Simulation summary

A neutral C_i center in ferric iodide (space group P-31m) (24-site supercell, μ_Fe at the Fe-rich limit) was studied in PET-OMat-S (machine-learned potential) (remark: doubtful: it includes the strain energy of another functional's geometry), where its defect formation energy equals 2.2 eV.
Within PET-OMAD-S (machine-learned potential), a neutral C-on-Si antisite (site 1 of 2) in TiSiC2 (space group P3m1) (32-atom cell, from the pure elements) is found to have a defect formation energy of 4.4 eV.
Within DFT (LDA), a neutral V_Se center (site 4 of 4) in a sheet of GeSb2Se4 (pure-element reservoirs, 28-atom supercell) (remark: doubtful: it includes the strain energy of another functional's geometry) is found to have a defect formation energy of 1.3 eV.
Within SevenNet-0 (machine-learned potential), a neutral Ti vacancy in ZrTiSi4 (space group Amm2) (30-atom cell, from the pure elements) is found to have a defect formation energy of 2.9 eV.
A neutral V_Sn center in TaSnSe4 (space group P-3m1) (pure-element reservoirs, 24-atom supercell) was studied in PBE+D3(BJ), where its defect formation energy equals 3.6 eV.
Within PET-OMat-S (machine-learned potential), a neutral H_i center in tetragonal germanium oxide (24-site supercell, μ_Ge at the Ge-rich limit) is found to have a defect formation energy of 0.9 eV.
Within DFT-r2SCAN, a neutral C interstitial in ScSn3 (space group P63/mmc) (24-atom cell, Sc-rich) (remark: doubtful: it includes the strain energy of another functional's geometry) is found to have a defect formation energy of 1.7 eV.
Within DFT-r2SCAN, a neutral Au-on-Sc antisite in ScAuGe (space group P63mc) (36-atom cell, from the pure elements) is found to have a defect formation energy of 3.2 eV.
A neutral Zr vacancy (site 1 of 2) in HfZr2TiO8 (space group Pm) (24-atom cell, from the pure elements) was studied in DFT-PBE (remark: doubtful: it includes the strain energy of another functional's geometry), where its defect formation energy equals 14.0 eV.
Within DFT-PBE, a neutral V_Zn center (site 2 of 4) in CdZn4S4Se (space group Imm2) (pure-element reservoirs, 30-atom supercell) is found to have a defect formation energy of 4.0 eV.
Within DFT-PBE, a neutral V_Mo center in WMoO6 (space group P4mm) (pure-element reservoirs, 32-atom supercell) (remark: doubtful: it includes the strain energy of another functional's geometry) is found to have a defect formation energy of 15.4 eV.
A neutral Si_Ge center in SnGeSi4 (space group P-1) (pure-element reservoirs, 36-atom supercell) was studied in DFT-PBEsol, where its defect formation energy equals 0.0 eV.
A neutral Sn_S center in tin(IV) sulfide (space group Fd-3m) (24-site supercell, μ_S at the S-rich limit) was studied in RPBE (remark: doubtful: it includes the strain energy of another functional's geometry), where its defect formation energy equals 2.2 eV.
Within PET-OMat-S (machine-learned potential), a neutral V_Cu center in cuprite (dicopper oxide) (24-site supercell, μ_Cu at the Cu-rich limit) is found to have a defect formation energy of 0.3 eV.
A neutral Te_Hg center in CdHgTe2 (space group R3m) (pure-element reservoirs, 28-atom supercell) was studied in PBEsol+D3(BJ) (remark: doubtful: it includes the strain energy of another functional's geometry), where its defect formation energy equals 1.5 eV.